Calculated properties

MACE-MPA-0 (machine-learned potential) predicts that Sn2BO3Br (#150) has a lowest zone-center optical phonon frequency (negative if imaginary) of 53.20 cm-1.
MACE-MPA-0 (machine-learned potential) gives ZrCo5Al2 (R-3m) a lowest zone-center optical phonon frequency (negative if imaginary) of 101.2 cm-1.
PET-OMAD-S+D3(BJ) (machine-learned potential) gives KCaBi (P4/nmm) a lowest zone-center optical phonon frequency (negative if imaginary) of 56.88 cm-1.
SevenNet-l3i5 (machine-learned potential) predicts that CuCdAlSe3 (#8) has a lowest zone-center optical phonon frequency (negative if imaginary) of 46.72 cm-1.
PET-OMat-S (machine-learned potential) predicts that PbHgSeTe (#99) has a lowest zone-center optical phonon frequency (negative if imaginary) of -44.40 cm-1.
PBEsol gives TiNb2Mo9 (Immm) a lowest zone-center optical phonon frequency (negative if imaginary) of 165.8 cm-1.
PET-MAD-S 1.6 (machine-learned potential) predicts that AuTaF6 (#132) has a lowest zone-center optical phonon frequency (negative if imaginary) of -49.44 cm-1.
MACE-MPA-0 (machine-learned potential) gives Ba2CdB2O6 (#166) a lowest zone-center optical phonon frequency (negative if imaginary) of 32.30 cm-1.
HSE06+D3 predicts that SiH8 (#119) (under 2 GPa pressure) has a lowest zone-center optical phonon frequency (negative if imaginary) of 102.5 cm-1.
PET-OMAD-S (machine-learned potential) predicts that InGaAl5As7 (#160) has a lowest zone-center optical phonon frequency (negative if imaginary) of 30.36 cm-1.
BEEF-vdW predicts that InGaP2 (#156) has a lowest zone-center optical phonon frequency (negative if imaginary) of 66.24 cm-1.
PET-MAD-S 1.6 (machine-learned potential) gives Pt10PbGe (#47) a lowest zone-center optical phonon frequency (negative if imaginary) of 36.59 cm-1.